Ta$_{2}$Mo$_{2}$S$_{7}$Se [P3m1] by HSE06+D3(BJ) → density of states within about 0.4 eV of the Fermi energy 0.275 states/eV per atom
Ta2VIr3Rh3Zn3 [Imm2] by HSE → density of states within about 0.4 eV of the Fermi energy 0.271 states/eV per atom, ΔE$_{mix}$ vs. I$\bar{4}$m2 TaIrRhZn and I$\bar{4}$m2 VIrRhZn 0.143 meV atom⁻¹
Ge2SSe3 [P-3m1] by rVV10 → density of states within about 0.4 eV of the Fermi energy 0.428 states/eV per atom
ordered Mg$_{0.5}$Cd$_{0.5}$Ge$_{2}$ [P2/m] by r²SCAN → density of states within about 0.4 eV of the Fermi energy 0.225 states/eV per atom, highest phonon frequency at q = 0 for the cell used in the calculation 269.1 1/cm, ΔE$_{mix}$ vs. R$\bar{3}$m MgGe$_{2}$ and R$\bar{3}$m CdGe$_{2}$ 9.825 meV atom⁻¹
MnFeAuC [P2/m] by LDA → density of states within about 0.4 eV of the Fermi energy 0.698 states/eV per atom, spin polarization P close to the Fermi level -41.45 %, maximum local spin moment 2.330 μ_B
Sc2InTe2S2 [C2/m] by GGA-PBEsol → density of states within about 0.4 eV of the Fermi energy 0.334 states/eV per atom, highest phonon frequency at q = 0 for the cell used in the calculation 312.1 1/cm
WO$_{2}$ [I4/mmm] by BEEF-vdW → density of states within about 0.4 eV of the Fermi energy 1.356 states/eV per atom, highest phonon frequency at q = 0 for the cell used in the calculation 530.6 1/cm
BaSrIn$_{2}$O$_{6}$ [Fm$\bar{3}$m] by SOGGA → density of states within about 0.4 eV of the Fermi energy 0.809 states/eV per atom, Voigt–Reuss–Hill shear modulus 51.22 GPa, VRH-averaged elastic modulus E 133.6 GPa, highest phonon frequency at q = 0 for the cell used in the calculation 682.2 1/cm, ν (Hill average) 0.305, aggregate compressional wave velocity V$_{P}$ 5.370 km s⁻¹